Computed values

Crystal, System, Functional, Bader partial charge on the reacting Ru atom in the transition-state structure [e], Bader partial charge on the reacting C atom in the transition-state structure [e], Bader partial charge on the reacting H atom in the transition-state structure [e]
clean Ru(0001) surface, "reaction Ta(NMe2)5 → C10H29N5Ta* + H* (by C-H scission; Ta(NMe2)5 = pentakis(dimethylamido)tantalum) at a full inhibitor layer of acetylacetone (enol) (bound by Hacac → C5H7O2* + ½ H2; 2.5 per nm²), surface cell area 1.57 nm²", r2SCAN+rVV10, 0.05, 0.60, -0.17